When tetragonal ordered Hf0.25Zr0.75Se2 (space group P-42m) is calculated with SevenNet-0+D3(BJ) (machine-learned potential), the ΔE_f is -1.22 eV/atom.
When hexagonal AuPt (space group P-6m2) (+0.75% biaxial strain in the (0001) plane) is calculated with revPBE, the lowest zone-center optical phonon frequency (negative if imaginary) is 37.57 cm^-1.